In3Ga3P4As2 (space group P3m1) by r2SCAN meta-GGA => theoretical lowest direct band-gap energy E_dir 0.543 eV
CsPbI3 (space group I4/mcm) by HSE06 hybrid DFT => theoretical lowest direct band-gap energy E_dir 2.082 eV
AgAuAl2O4 (silver gold aluminum oxide) (space group P-6m2), under uniaxial strain of +2% in the [0001] direction by ωB97X => theoretical lowest direct band-gap energy E_dir 7.060 eV
BeCdGeS3O (space group P1), under biaxial strain of +2% in the (010) plane by DD-RSH-CAM => theoretical lowest direct band-gap energy E_dir 3.657 eV